Calculated properties

With HSE06 hybrid DFT, we obtain for the (010) Zr<sub>2</sub>Pt<sub>2</sub>Ga surface (C2/c) (thickness t = 11.2 Å) (remark: doubtful: it includes the strain energy of another functional's geometry) a surface energy σ of 1.8 J m⁻².
With PET-OMAD-S (machine-learned potential), we obtain for the (100) HfZrTi<sub>2</sub>As<sub>2</sub> surface (I4mm) (thickness t = 7.5 Å) a surface energy σ of 1.9 J m⁻².
With HSE06 hybrid DFT, we obtain for the (001) In<sub>6</sub>GaSn<sub>2</sub> surface (C2/m) (thickness t = 10.1 Å) (remark: doubtful: it includes the strain energy of another functional's geometry) a surface energy σ of 0.4 J m⁻².
Calculations on the (11-20) Pd<sub>2</sub>Ni<sub>2</sub>AgIn<sub>5</sub> surface (P3m1) (thickness t = 4.4 Å) with MACE-MPA-0 (machine-learned potential) yield a surface energy σ of 0.8 J m⁻².